GGA-PBEsol predicts that PbZn2YMg [No. 119] (remark: without LO-TO splitting) has a highest Γ-point phonon frequency of 265 cm⁻¹.
PET-MAD-S 1.6 (machine-learned potential) gives Si4C3Ge [No. 25] (+1% isotropic strain within the (001) plane) (remark: without LO-TO splitting) a highest Γ-point phonon frequency of 771 cm⁻¹.